Calculated properties

We ran HSE06-D3(BJ)//r2SCAN+rVV10 on the etch step (*N)2(*NH)SiF + HCl(g) → (*N)(*NH)SiClF + *NH (HCl breaking the Si-N back bond (to *N)) on NH2/NH-terminated β-Si3N4(0001) (6.0 and 6.0 nm⁻², respectively) (A = 1.50 nm² per surface cell) (remark: r2SCAN+rVV10 missed its lab check on barriers; a higher saddle may lie on the way; the saddle covers only a later part of the step; the saddle covers only part of the step) and found that its Ea,rev is 0.32 eV. We ran rev-vdW-DF2//r2SCAN+rVV10 on the reaction SiH2(NHtBu)2 → SiH2(NHtBu)* + NHtBu* (dissociative adsorption) on bare α-Al2O3(0001) (lateral cell size 1.37 nm²) (remark: not checked against measurements) and found that its ΔEr (separated reactants → product) at the best site found is -2.78 eV. When a surface Ir atom (bonded to 9 Ir, and to Cl and W of the adsorbate; 0.1 Å above the adsorbate-free surface's top heavy atom; one of 2 alike) beside the adsorbed product of the step WCl4* → WCl3* + Cl* (earlier: WCl5 dissociates at its bond to Cl) on bare Ir(111) (coverage 0.98 per nm²) is calculated with r2SCAN+rVV10 (remark: the product may have lower forms), the shortest Ir–Ir bond is 2.71 Å, the longest Ir–Ir bond length is 2.81 Å, the surface–adsorbate Ir–Cl bond length is 2.40 Å and the surface–adsorbate Ir–W bond length is 3.12 Å. When (001)-oriented polar orthorhombic Hf0.5Zr0.5O2 (space group Pca2_1) between short-circuited oxygen-terminated RuO2(100) electrodes (8 cation planes thick, ordered alloy, rutile RuO2 strained to fit the film, abrupt single-domain model, polarization counted from cubic fluorite, with 1/2 N added for each outermost cation at its top interface, polarized away from the top interface) is calculated with r2SCAN+rVV10 (remark: not checked against measurements), the zero-field out-of-plane polarisation of the structure at the film centre, referenced to the cubic fluorite phase is 38.8 μC/cm², the mid-film strain along the film normal, referenced to bulk with identical in-plane lattice constants is 0.4 % and the avg. out-of-plane polar cation–anion offset (bulk) is 0.29 Å. When an O atom (neighbours Zn at 2.04 Å (which has 4 O), Zn at 2.05 Å (4 O), Zn at 2.07 Å (4 O), In at 2.07 Å (4 O); 2.31 Å from the defect) at an O vacancy (charge +2; the missing O was bonded to 2 In and 2 Zn; nearest metals In at 2.1 Å, In at 2.2 Å, Zn at 2.4 Å, Zn at 2.7 Å and Zn at 3.3 Å) in amorphous In-Zn-O with In:Zn = 1:1 is calculated with LAK with a full core hole on r2SCAN geometries (remark: such values missed their lab check; a learned potential made the glass), the oxygen K-edge absorption threshold shift ΔE relative to the same atom in the absence of the defect is -1.30 eV and the O K-edge absorption centroid shift relative to the same atom without the defect is 0.17 eV. We ran optB86b-vdW on r2SCAN geometries on tungsten diffusion by exchange with a vacancy in hexagonal molybdenum phosphide (space group P-6m2) (substitutional on the Mo site, paired with a Mo vacancy, chemical potentials limited by the elemental phases or spontaneous vacancy formation, competing compounds neglected) (remark: the same calculation in r2SCAN missed its lab check; a structure wasn't relaxed in its final electronic state; diffusion in real samples may be far faster) and found that its diffusion activation energy at the equilibrium vacancy concentration under Mo-rich conditions is 6.45 eV and its diffusion activation energy at the equilibrium vacancy concentration under P-rich conditions is 5.08 eV. We ran HSE06 on the dangling-bond Si atom (neighbours: two N, one O) exchanged for P, near the interface of Si2N2O on Si(001) (a-Si2N2O side of interface 2, d = 3.4 Å) (remark: one site in one model; this method missed its lab check) and found that its P-31 Fermi contact hyperfine constant A_iso of the most spin-polarized atom, charge state +1 is 2333.6 MHz. When hexagonal silicon carbide (space group P6_3mc) (polytype 6H, tensile axis [2-1-10], other σij = 0) is calculated with r2SCAN, the lateral strain normal to both the tensile axis and [0001] at 15% elongation is -3.3 %, the lateral strain normal to both the tensile axis and [0001] at 17.5% elongation is -3.8 %, the lateral strain normal to both the tensile axis and [0001] at 20% elongation is -4.4 %, the lateral strain normal to both the tensile axis and [0001] at 22.5% elongation is -5.0 %, the lateral strain normal to both the tensile axis and [0001] at 25% elongation is -5.7 % and the lateral strain normal to both the tensile axis and [0001] at 27.5% elongation is -6.5 %. We ran HISS on an As monovacancy near the interface of HfO2-capped, In-terminated InAs(001) (depth 5.0 Å into InAs from interface 1 (top cation-terminated InAs(001)/HfO2 interface), bonded to 4 In) (remark: one site in one model; one charge is only metastable; the same calculation in HSE06 missed its lab check) and found that its E(+2/+1) − EV, with EV of InAs is -0.11 eV, its E(+1/0) − EV, with EV of InAs is 1.01 eV, its E(+1/-1) − EV, with EV of InAs is 0.90 eV, its E(0/-1) − EV, with EV of InAs is 0.78 eV and its E(-1/-2) − EV, with EV of InAs is 1.34 eV. When a vacancy of Ti in tetragonal SrTiO3 (space group I4/mcm) (net spin 1 μB at charge -1 and 0 μB at charge -2, in a metastable form at charge -1) is calculated with HISS (remark: one charge is never the lowest (negative U); depends on the cell's size; may include a distortion of the host itself), the generalized coordinate change ΔQ, charge states -1/-2 is 3.34 amu^½ Å and the maximum atomic displacement between charge states -1 and -2 is 0.23 Å. We ran r2SCAN+rVV10 on the band of the antisymmetric B-H stretch of BH2 bonded to two Ge (one mode per cell) at the reacting site after the step B2H6(g) → BH3* + BH3(g) (at the two atoms of one dimer (bare Ge and bare Ge)) on H/Ge(001)-(2×1) (fully covered apart from the reacting sites) (A_cell = 2.6 nm²) (remark: not checked against measurements; the product may have lower forms) and found that its IR band intensity per simulation cell (electric field along the surface normal) is 0.0 km/mol. We ran CCSD(T)//ωB97X-D3(BJ) on the gas-phase ion-pair formation e⁻ + NbEtF4 → NbF4⁻ + C2H5⁺ + e⁻ (remark: not checked against measurements) and found that its thermochemical threshold Eth(0 K) is 8.64 eV. When the aluminum–gallium complex (Al_Zr–Ga_Hf) in HZO (space group Pc) (polar orthorhombic phase, Hf and Zr in alternate (001) planes, charge -1, spin 1/2, about C1 symmetry, nucleus: Ga with 5 O at 1.92 to 2.12 Å, part of the defect, 2.31 Å from the atom with the most spin) is calculated with PBEsol on HSE06 geometries (remark: this charge is never the stable one), the ⁶⁹Ga quadrupolar coupling constant CQ is 31.7 MHz and the integrated spin magnetization in the atom's Voronoi volume is -0.003 electrons. When W in place of Al at the Σ11 (113)[1-10] symmetric tilt boundary of an L1_2 Al3Sc bicrystal (replacing Al at the most compressed boundary site, coverage of one solute atom per 1.11 nm²) is calculated with r2SCAN (remark: not checked against measurements), the bulk-to-segregation-site energy difference for the solute, substitutional in bulk Al3Sc as reference (negative = exothermic segregation) is 0.15 eV. We ran LAK with a full core hole on r2SCAN geometries on an O atom (neighbours Ga at 1.87 Å (which has 4 O), Ga at 1.93 Å (3 O), Zn at 2.10 Å (4 O); 2.94 Å from the defect) at an O vacancy (charge 0; the missing O was bonded to 2 Ga and 1 Zn; nearest metals Ga at 1.2 Å, Ga at 1.6 Å, Zn at 2.1 Å, Zn at 2.8 Å and Ga at 3.2 Å) in amorphous Ga-Zn oxide (Ga:Zn = 1:1) (remark: such values missed their lab check; a learned potential made the glass) and found that its oxygen K-edge absorption threshold shift ΔE relative to the same atom in the absence of the defect is -0.47 eV and its O K-edge absorption centroid shift relative to the same atom without the defect is 0.13 eV. We ran transition-state theory on HSE06-D3(BJ)//r2SCAN+rVV10 with a CCSD(T) cluster correction on the reaction Si-O-H* + InMe3 → Si-O-InMe2* + CH4 (next cycle's ligand exchange; following O-H* + SiCl4 → O-SiCl3* + HCl and then O-SiCl3* + H2O → O-SiCl2(OH)* + HCl and then O-SiCl2(OH)* + H2O → O-SiCl(OH)2* + HCl and then O-SiCl(OH)2* + H2O → O-Si(OH)3* + HCl; the grafted Si is bonded to one O of the surface) on α-cristobalite SiO2(101) with 4.9 single silanols per nm² (1.63 nm² cell) (remark: r2SCAN+rVV10 missed its lab check on barriers) and found that its base-10 log of the elementary-step rate constant, in s⁻¹, from the adsorbed initial state at 300 °C is 6.3 and its base-10 log of the elementary-step rate constant, in s⁻¹, from the adsorbed initial state at 400 °C is 7.3.